r2SCAN molecular dynamics gives the recoil ejection of HfF from the surface of HfO2(-111) (monoclinic, fluorinated, 18.3 F/nm²) (kick along the outward normal to the group HfF as a whole, which has 4 Hf-O and 4 Hf-F bonds to the surface and whose Hf lies 2.02 Å below the highest atom, 1.31 nm² cell at 0 K, one trajectory after a recoil of 12.42 eV, the departing fragment being the kicked atoms with any ligands that hung on them, less any that have broken away) (remark: may be off, as the trajectory didn't conserve energy well) a maximum decelerating force on the outgoing fragment of 4.61 eV/Å and a Δz of the departing fragment at the maximum restoring force of 2.59 Å.
rev-vdW-DF2 gives Br_ad on the Al-terminated Al3Ta(110) slab already carrying 8.6 C adatoms per nm² (1.4 nm² cell) (remark: the surface itself rearranges; the layer rearranges into a lower form than its reference; the layer has a lower arrangement that the search missed; may include a further rebuilding of the surface) a shortest Br–Al bond length between adsorbate and surface of 2.46 Å.